| Crystal | Symmetry | Theory | Remark | Bulk modulus [GPa] |
|---|---|---|---|---|
| Ti₂Pt₂In | P4/mbm, #127 | PBEsol | - | 171 |
| GaAl₂Te₃ | C2/m, #12 | MACE-MPA-0+D3(BJ) (machine-learned potential) | - | 22 |
| MgCd₃Te₃Se | R3m, #160 | r²SCAN | - | 42 |
| BaEuCu₂Ga₄ | Amm2, #38 | MACE-MPA-0 (machine-learned potential) | - | 43 |
| K5AuO2Te | P4/mmm | r²SCAN | - | 25 |
| CoPdNi₂ | R3m, #160 | PET-OMat-S (machine-learned potential) | - | 188 |
| Sc₃Al₅Ir₄Co₂Ni₂ | Pm, #6 | SevenNet-0 (machine-learned potential) | - | 198 |
| Pd₃Pt₉Al₄ | Amm2, #38 | EAM (force field) | doubtful | 236 |
| ZrWMoN₂ | Cc, #9 | PET-MAD-S 1.6 (machine-learned potential) | - | 270 |
| SrPb₂F₆ | Immm, #71 | SevenNet-l3i5+D3(BJ) (machine-learned potential) | - | 64 |
| Ta2V2C3 | C2/m | PET-OMAD-S (machine-learned potential) | - | 237 |
| V₂Sn₃S₁₀ | C2/m, #12 | rVV10 | - | 39 |
| Mo₃N₂ | R-3c, #167 | PBEsol | - | 340 |
| MnFe₂Co | P-6m2, #187 | MEAM (force field) | - | 177 |
| ScFe₂GeC | Cmcm, #63 | SevenNet-l3i5 (machine-learned potential) | - | 133 |
| AuPO₄ | I-4, #82 | r²SCAN | - | 68 |
| Ba₂SiS₄ | P2₁/m, #11 | MACE-MPA-0 (machine-learned potential) | - | 30 |
| Cr5Mn | C2/m | PBEsol | - | 287 |
| ScNi₂Cu₄ | I4/mmm, #139 | PBEsol | - | 159 |
| La₄PdRh₃ | Cm, #8 | MACE-MPA-0 (machine-learned potential) | - | 70 |
| GaAlSTe₂ | Cc, #9 | r²SCAN | - | 27 |
| Al₂InGaP₃Sb | Amm2, #38 | SevenNet-0 (machine-learned potential) | - | 63 |
| CaSnSe₂ | P4/mmm, #123 | PBEsol | - | 54 |
| Y₃Rh₂ZnAu₂ | Ama2, #40 | PET-OMAD-S (machine-learned potential) | - | 102 |